Q: What does r2SCAN meta-GGA give for Zr-doped Zn2SnO4 (P4122), 6.25% Zr_Zn, 1.5×10²¹ cm⁻³ (periodic array of neutral dopants, site beside 6 O, at the undoped r2SCAN lattice, site symmetry 2, no spin-orbit coupling) (remark: not checked against measurements; another form is close in energy, and other methods may prefer it)?
A: The shift of the valence band edge on doping (aligned at the host's cores) is -0.099 eV, the spectral weight kept by the valence band edge is 84 %, the share of the valence band edge on Zr is 0.2 %, the shift of the conduction band edge on doping (aligned at the host's cores) is -0.076 eV, the spectral weight kept by the conduction band edge is 97 % and the share of the conduction band edge on Zr is 1.0 %.

Task: estimate the r²SCAN+rVV10 with HSE06 band edges result for carbon incorporated on the selenium sublattice (C_Se) in orthorhombic Sb2Se3 (#62) (on the 4c site with 3 Sb neighbours at a mean 2.87 Å) (remark: a further charge may be stable).
Answer: highest stable charge 4 e and lowest stable charge -2 e

Task: estimate the DD-PBE0 on HSE06 geometries result for rhenium incorporated on the aluminum sublattice (Re_Al) in alpha-Al2O3 (#167) (charge +2, spin 1, about C1 symmetry, nucleus: Al with 6 O at 1.81 to 2.05 Å, 2.9 Å from the atom with the most spin) (remark: the isotropic part lacks core polarization).
Answer: isotropic ²⁷Al hyperfine coupling a 8.24 MHz and axial ²⁷Al hyperfine coupling b (A∥ = a + 2b) 0.95 MHz

Task: estimate the r2SCAN meta-GGA result for an O atom (bonded to 3 Ga; 3.54 Å from the defect) at an O vacancy holding one H (charge -1; as H on metal; the missing O was bonded to 3 Ga; nearest metals Ga at 1.4 Å, Ga at 1.7 Å, Ga at 2.1 Å, Ga at 3.1 Å and Ga at 3.5 Å) in Ga2O3 with an amorphous structure (remark: not checked against measurements; a learned potential made the glass; metals trap two of the electrons; without the cell's charged background, about 0.2 eV higher per unit of positive charge; with the core hole its sign may differ).
Answer: initial-state O 1s binding-energy shift (relative to its element's mean in the defect-free film) -0.39 eV and initial-state O 1s binding-energy shift (relative to the same atom without the defect) -0.09 eV